compound, symmetry, system, method, remark, result
θ-Al2O3, "C2/m, No. 12", "Si(Al) defect, on the Al site with 4 O neighbours at a mean 1.77 Å, net spin 1 μB at charge 0 and 0 μB at charge -1", HISS, one charge is never the lowest (negative U); a lower electronic state was found; such values missed their lab check, "structural relaxation energy of the q = 0 state from the atomic positions of the q = -1 state 2.09 eV; Huang–Rhys factor for lattice relaxation after the charge-state change -1 → 0, evaluated in charge state 0 28; effective vibrational energy ħΩ of the charge 0 state along the 0/-1 configuration coordinate 69 meV; structural relaxation energy of the q = -1 state from the atomic positions of the q = 0 state 1.84 eV; Huang–Rhys factor for lattice relaxation after the charge-state change 0 → -1, evaluated in charge state -1 24; effective vibrational energy ħΩ of the charge -1 state along the 0/-1 configuration coordinate 73 meV"
3C-SiC, "F-43m, No. 216", "Ga(Si) defect, net spin 1 μB at charge 0 and 0 μB at charge -1", DD-r2SCAN, from an extrapolated curve; such values missed their lab check, "structural relaxation energy of the q = 0 state from the atomic positions of the q = -1 state 0.25 eV; Huang–Rhys factor for lattice relaxation after the charge-state change -1 → 0, evaluated in charge state 0 4.7"
monoclinic HfO2, P21/c, "vacancy of O next to a vacancy of O, on the O site with 4 Hf neighbours at a mean 2.20 Å and the O site with 4 Hf neighbours at a mean 2.20 Å, net spin 0 μB at charge 0 and 1 μB at charge -1, in a metastable form at charge 0", r2SCAN, such values missed their lab check, "structural relaxation energy of the q = 0 state from the atomic positions of the q = -1 state 0.68 eV; Huang–Rhys factor for lattice relaxation after the charge-state change -1 → 0, evaluated in charge state 0 20; effective vibrational energy ħΩ of the charge 0 state along the 0/-1 configuration coordinate 24 meV; structural relaxation energy of the q = -1 state from the atomic positions of the q = 0 state 0.64 eV; Huang–Rhys factor for lattice relaxation after the charge-state change 0 → -1, evaluated in charge state -1 18; effective vibrational energy ħΩ of the charge -1 state along the 0/-1 configuration coordinate 24 meV"